Computed values

According to TASK on r²SCAN geometries, MgZnO2 (Pmc21) with 6.25% of the Mg sites occupied by Ta (1.3×10²¹ cm⁻³) (ordered alloy, periodic array of neutral dopants, at the undoped r2SCAN lattice, site symmetry 1, no spin-orbit coupling) (remark: not checked against measurements; another form is close in energy, and other methods may prefer it) has a calculated mean energy of the Ta d level in the gap (above the valence band edge) of 2.36 eV, a calculated bottom of the Ta d level in the gap (above the valence band edge) of 2.21 eV, a calculated top of the Ta d level in the gap (above the valence band edge) of 2.39 eV, a filling of the Ta d level in the gap of 100 % and a share on Ta of the Ta d level in the gap of 32 %.